DFT results

r2SCAN+SOC run on ThTl3(111) surface (Pm-3m), 5.5 Å thick film finished: theoretical band gap E_g = 0.00 eV [observed: bulk ThTl3 (Pm-3m): band gap = 0 eV (a metal, no gap)]
HSE06@PBE run on GeSi3 (P2/m), (100) surface, 12.8 Å film, hydrogen-capped finished: theoretical band gap E_g = 1.48 eV
HSE06@PBE run on zinc monoxide(10-10) surface, 11.4 Å thick film finished: theoretical band gap E_g = 2.51 eV [observed: bulk ZnO (hexagonal, P63mc): band gap = 3.35 eV]
PBE0@PBE run on aluminum(III) oxide(11-20) surface (R-3), 7.2 Å thick film finished: theoretical band gap E_g = 6.09 eV [observed: bulk Al2O3 (α, R-3c): band gap = 8.8 eV (300 K)]
HSE06 hybrid DFT run on rutile-type ZrO2 (P42/mnm) finished: theoretical band gap E_g = 5.28 eV [observed: ZrO2 (phase not stated): band gap = 5.8 eV (indirect)]
r2SCAN meta-GGA run on ordered AlP0.5As0.5(11-20) surface (R3m), 6.0 Å thick film finished: theoretical band gap E_g = 0.60 eV
WC run on Pb2Rh(101) surface (I4/mcm), 11.0 Å thick film finished: theoretical band gap E_g = 0.00 eV [observed: bulk Pb2Rh (C16, I4/mcm): band gap = 0 eV (a metal, no gap)]
DFT (PBE) run on ordered HgSe0.5Te0.5(11-20) surface (P3m1), 4.6 Å thick film finished: theoretical band gap E_g = 1.45 eV